Calculated properties

Crystal, System, Functional, Remark, 2D elastic constant C11 of one layer [N/m], 2D elastic constant C12 of one layer [N/m]
a parallel bilayer of GaS sliding from AbbA BccB to AbbA CaaC stacking, "at -4% biaxial strain, sites lettered from the bottom, anions in capitals", DFT (LDA), not checked against measurements, 121.0, 36.5